Computed values

* zinc-blende GaAs (space group F-43m), Cr on the Ga site (CrGa), in its lowest form at each charge: DFT (r2SCAN) isotropic principal value of the elastic dipole (positive if it expands the crystal) (charge +1, Fermi level at the valence band top) 0.2 eV